Computed values

We ran SCAN on ordered NbMoGe$_{1.5}$Si$_{2.5}$ in Amm2 and found that its density of states within about 0.4 eV of the Fermi energy is 0.291 states/eV per atom.
When Os4Li3Si3 in C2/m is calculated with DFT-LDA, the E$_{form}$ is -0.11 eV atom⁻¹.
We ran PET-MAD-S 1.6 (machine-learned potential) on Sn$_{2}$CGe in R3m and found that its E$_{form}$ is 0.61 eV atom⁻¹.
When the Fe-Pt-Pd compound Fe$_{2}$PtPd in P4/mmm ((100) in-plane biaxial strain of -3%, no out-of-plane cell relaxation) is calculated with MACE-MPA-0 (machine-learned potential), the energy difference ΔE with respect to the unstrained lattice is 33.02 meV per atom and the average in-plane stress (tensile positive) is -13.58 GPa.
As measured, B (phase not stated) has a band gap of 1.5 eV (0 K). When α-B in R-3m is calculated with PBE0@PBE, the calculated bandgap is 2.53 eV.
When MgSi$_{2}$ (magnesium silicide) in R-3m (+0.8% strain applied along the [0001] axis) is calculated with DFT (PBEsol), the density of states within about 0.2 eV of the Fermi energy is 0.273 states/eV per atom, the Fermi velocity averaged over the Fermi surface is 7.903 10⁵ m/s, the energy difference ΔE with respect to the unstrained lattice is 0.388 meV per atom and the longitudinal stress in uniaxial tension (+) or compression (−) is 0.784 GPa.
When NaLiCr2F8 in Immm (+2.4% biaxial strain in the (100) plane, other dimensions held) is calculated with revPBE, the largest atomic spin magnetic moment is 2.777 Bohr magnetons.
When InAs (indium arsenide) in P4/mmm is calculated with DFT (PBEsol), the density of states within about 0.2 eV of the Fermi energy is 0.510 states/eV per atom and the Fermi velocity averaged over the Fermi surface is 10.95 10⁵ m/s.